[r²SCAN-D4/SMD//B3LYP-D4] the aqueous cleavage of the Ge-Si bond of Ge(SiH3)(OH)2-SiH3 (a cluster model of SiGe) by water, 2 further explicit waters, in pure water, an alternative to the lowest path found, direct path with no adduct (remark: this method missed its lab check; ωB97M-V's barriers for Ge and SiGe are far above those from measured etch rates): maximum Gibbs energy rise from the reactants or any minimum to a later transition state at 25 °C = 151.5 kJ/mol
[HISS] rhombohedral LaAlO3 (space group R-3c), vacancy of O, net spin 1 μB at charge +1 and 0 μB at charge 0 (remark: such values missed their lab check): E_rel (q = +1, from the q = 0 geometry) = 1.13 eV, Huang–Rhys factor for lattice relaxation after the charge-state change 0 → +1, evaluated in charge state +1 = 24, ħΩ (charge +1, +1/0 configuration coordinate) = 41 meV, E_rel (q = 0, from the q = +1 geometry) = 1.07 eV, Huang–Rhys factor for lattice relaxation after the charge-state change +1 → 0, evaluated in charge state 0 = 23, ħΩ (charge 0, +1/0 configuration coordinate) = 40 meV
[RPBE on rescaled r²SCAN geometries] MoP (space group P-6m2), freestanding 1.11 nm (0001) film, 7-atomic-layer slab, Mo termination on both surfaces, ordered Cl overlayer adsorbed on the upper one at a coverage of 5.5 atoms/nm², 300 K, current ∥ [11-20] (remark: not checked against measurements; the adsorbed atoms are so close that they probably repel and overlap): ballistic conductance per unit width = 7.92 G₀/nm, ballistic conductance per unit cross-sectional area = 0.548 ×10¹⁵ S/m², ballistic conductance per unit area relative to bulk = 0.907, σ/σ_bulk (same constant τ) = 0.388, ballistic conductance relative to the clean film along the same crystal direction = 0.858
[r²SCAN ΔSCF on r²SCAN+rVV10 geometries] clean Si(111)-(2×2) adatom–rest-atom surface, surface Si atom (bonded to 3 Si, and to Cl of the adsorbate; 1.2 Å below the adsorbate-free surface's top heavy atom) beside reacted MoO2Cl2 (split into ClMoO2 (on Si) and Cl (on Si)), adsorption density 0.65 nm⁻² (remark: its lab check passed, but had no case like this; the real surface's full reconstruction is left out; other products may be lower; less sure, as electrons probably drifted into a level that the hole pulls down): Si 2p3/2 binding energy (referenced to the vacuum level of the adsorbate-free surface, calibrated to one measured line) = 104.95 eV, ΔBE(Si 2p3/2) vs. the substrate peak = 0.87 eV, core-hole screening contribution to the Si 2p3/2 BE shift relative to the substrate signal = 0.26 eV
[r²SCAN+rVV10] CO on clean Ag(111), not dissociated, surface concentration 0.87E14 cm-2 (remark: this method missed its lab check): adsorption energy (negative if bound) = -0.37 eV
[B3LYP-D4/C-PCM] the aqueous cleavage of the B-O bond of BF2-OSi(OH)3 (a cluster model of borosilicate glass) by F⁻, 3 further explicit waters, etchant at 1 mol/L, associative path (remark: this method missed its lab check; the vibrations don't confirm a saddle): G(top) − G(bottom) at 25 °C for the two points that set the ωB97M-V barrier = 90.6 kJ/mol
[all-electron r²SCAN ΔSCF on r²SCAN+rVV10 geometries] gaseous chlorine trifluoride (ClF3), F atom (bonded to Cl; F-Cl 1.61 Å), isolated molecule: F 1s XPS chemical shift referenced to the F atom bonded to H in the free HF molecule = 0.48 eV
[HSE06 hybrid DFT] cubic GaAs, niobium-on-gallium substitution, lowest formation energy configuration for each q: lowest principal elastic dipole moment at charge +1 and EF = Ev (positive sign: defect expands the lattice) = 3.5 eV, intermediate principal value of the elastic dipole tensor (positive = expansive) for charge state +1, Fermi level at the VBM = 3.5 eV, P1 in the +1 charge state for EF = Ev (elastic dipole principal values ordered P1 ≥ P2 ≥ P3, positive for dilatation of the crystal) = 5.1 eV
[rev-vdW-DF2] bare Rh(111), ordered monolayer of the amine C10H6F17N (R-NH2 → RNH2*, R = 1H,1H,2H,2H-perfluorodecyl) (remark: this kind of calculation missed its lab check): molecular areal density of lowest energy per molecule (candidates 2.3, 2.68 and 3.22) = 2.68 molecules/nm²
[PBEsol (partly with r²SCAN force constants) + T-matrix and Boltzmann transport] 4H-SiC (space group P63mc), Ta on C's site, 4H polytype, quasi-cubic (k) C site, charge +3, Ta relaxed off the site, like an interstitial beside a vacancy, no free-carrier scattering, 1e20 defects/cm³, averaged over directions (remark: the same calculation in r2SCAN missed its lab check on dopants that give free carriers; the defect's scattering is probably a little low; from a small supercell, whose images affect the defect strongly): relative reduction in κph (300 K) = 79 %, defect-induced thermal resistivity at 300 K = 9.1 m K/kW
[HSE06 on r²SCAN geometries] an extra Ni atom in amorphous SrTiO3, charge +2, Fermi level at mid-gap, mean over cells' lowest sites (remark: not checked against measurements; a learned potential made the glass): solution energy referenced to the isolated Ni atom = -4.15 eV
[r2SCAN meta-GGA] amorphous Ga-Zn oxide (Ga:Zn = 1:1), H atom (neighbours Zn at 1.60 Å (which has 3 O), Zn at 1.82 Å (4 O); nearest O at 2.43 and 2.67 Å) at interstitial H (charge -1; as H on metal; nearest metals Zn at 1.6 Å, Zn at 1.8 Å, Ga at 2.9 Å, Zn at 3.2 Å and Zn at 3.3 Å) (remark: such values missed their lab check, which had only other elements; a learned potential made the glass; usually not the lowest form at this charge): NQCC C_Q for ²H = 0.048 MHz, electric field gradient asymmetry parameter = 0.68